Simulation summary

| Crystal | Space group | Method | Computed bandgap [eV] |
|---|---|---|---|
| Na2CuMgCl5 | Cmc21 | HSE | 3.8 |
| Au3Bi5Sb | #157 | r²SCAN+rVV10 | 0.0 |
| Hg2NpO4 | P-1 | HSE | 2.1 |
| Nb6SnSb | #200 | r²SCAN | 0.0 |
| Cs2VSeS2 | #12 | HSE | 2.0 |
| KMgP3O9 | #188 | GW (G0W0@r²SCAN) | 8.9 |
| Na3Rh2VSe6 | #12 | r²SCAN | 0.3 |
| WMn4Ru | #216 | r²SCAN | 0.0 |
| Sc2RhPd5 | #55 | r²SCAN | 0.0 |
| BiMnWO6 | #9 | HSE | 2.6 |
| Rb2KInF6 | I4/m | HSE | 7.6 |
| Gd2HgC2 | #15 | HSE | 0.0 |